Calculated properties

crystal	symmetry	case	functional	remark	result
FrCu3S2	P-3m1	-	GGA-PBEsol	without LO-TO splitting	top optical phonon 436 cm⁻¹
MnFe₂Pd₂Ni₇	#25	(001) in-plane biaxial strain of -3%	GGA-PBEsol	-	density of states within about 0.4 eV of the Fermi level 0.874 states/eV per atom; spin polarisation near the Fermi level -35.08 %; largest spin moment on one atom 3.262 μB; mean in-plane stress, positive in tension -9.581 GPa
CdSnSSe	#25	pressure: 4 GPa	OFR2	-	density of states within about 0.2 eV of the Fermi level 0.238 states/eV per atom
TiNb₂Ru₄Al	#166	(0001) in-plane biaxial strain of +2%	SevenNet-0 (machine-learned potential)	-	volume 15.3 Å³ per atom